First-principles data

According to PBEsol, orthorhombic Ca2SiTe2Se2 (Cmmm) (remark: doubtful: the cell and its end members may not have kept one structure) has a formation energy referenced to the Cmmm phases of Ca2SiSe4 and Ca2SiTe4 of 60.07 meV/atom.